DFT results

Compound & Space group & Theory & Remark & E_f [eV atom⁻¹] & measured \\
\hline
Sn8AuPd & #21 & DFT (PBE) & doubtful: it includes the strain energy of another functional's geometry & -0.12 & - \\
Al3P2Sb & #156 & DFT (PBEsol) & - & -0.35 & - \\
Nb8C3N5 & #47 & PET-MAD-S 1.6 (machine-learned potential) & - & -1.00 & - \\
AlLa5O9 & #156 & DFT (PBE) & - & -3.16 & - \\
alpha-manganese monoarsenide & - & SevenNet-0 (machine-learned potential) & - & -0.24 & formation enthalpy -57.3 kJ/mol (kaneite, single crystal, 298.15 K) \\
AlSc3O6 & #146 & SevenNet-l3i5 (machine-learned potential) & - & -3.35 & - \\
Ga5InAsSb5 & #25 & DFT (PBEsol) & - & -0.12 & - \\
lithium metaniobate & #221 & SevenNet-l3i5 (machine-learned potential) & - & -2.31 & LiNbO3 (hexagonal, R3c): formation enthalpy -1365.2 kJ/mol (298 K) \\